First-principles data

- ordered GeS0.5Te0.5 (space group R3m, rhombohedral), biaxially strained by +1% in the (0001) plane: rev-vdW-DF2 (remark: doubtful) direction-averaged hole mass mh (harmonic mean) 0.161 mₑ
- InP, +1.2% axial strain in the [111] direction: PBE+D3(BJ) direction-averaged hole mass mh (harmonic mean) 0.114 mₑ [observed: unstrained InP (zincblende, F-43m): hole mass = 0.6 m_e]
- cubic ZnS, 2.5 GPa: revPBE+D3(BJ) direction-averaged hole mass mh (harmonic mean) 0.379 mₑ [observed: ZnS (zincblende, F-43m) at ambient pressure: hole mass = 0.59 m_e (300 K)]
- zinc-blende CdS (space group F-43m), -1.5% biaxial strain in the (111) plane: DFT (LDA) direction-averaged hole mass mh (harmonic mean) 0.284 mₑ, strain energy 3.640 meV/atom, mean in-plane normal stress in the tension-positive convention -1.633 GPa [observed: unstrained CdS (P63mc): hole mass = 0.8 m_e (300 K)]
- ordered Cd0.5Zn0.5Se (space group P-4m2, tetragonal): MS2 direction-averaged hole mass mh (harmonic mean) 0.237 mₑ
- wurtzite BN: mBJ direction-averaged hole mass mh (harmonic mean) 0.715 mₑ
- KMgBi (space group P4/nmm, tetragonal): revTPSS (remark: doubtful) direction-averaged hole mass mh (harmonic mean) 0.169 mₑ
- ScAl2N3 (space group P3m1), +3% uniaxial strain along [0001]: GLLB-SC (remark: doubtful) direction-averaged hole mass mh (harmonic mean) 1.017 mₑ
- Al3As2Sb (space group I-4m2, tetragonal): WC direction-averaged hole mass mh (harmonic mean) 0.205 mₑ
- TiSiC2 (space group P3m1, trigonal): DFT (PBEsol) direction-averaged hole mass mh (harmonic mean) 0.335 mₑ, Voigt–Reuss–Hill shear modulus 77.91 GPa, Young's modulus (Voigt–Reuss–Hill average) 204.2 GPa, elastic stiffness constant C11 345.9 GPa, elastic stiffness constant C12 131.1 GPa
- cubic K3Bi, lattice fixed to that of K3Sb: PBEsol+D3(BJ) direction-averaged hole mass mh (harmonic mean) 0.206 mₑ
- B2NP (space group P-4m2), -0.5% biaxial strain in the (001) plane: DFT (r2SCAN) direction-averaged hole mass mh (harmonic mean) 0.305 mₑ, strain energy 0.808 meV/atom, mean in-plane normal stress in the tension-positive convention -2.712 GPa